r2SCAN meta-GGA predicts that the W_Hf defect (13-fold site) in tetragonal Hf₅Te₄ (I4/m, tetragonal) (1 in 15) has a density of states within about 0.4 eV of the Fermi level of 0.489 states/eV per atom.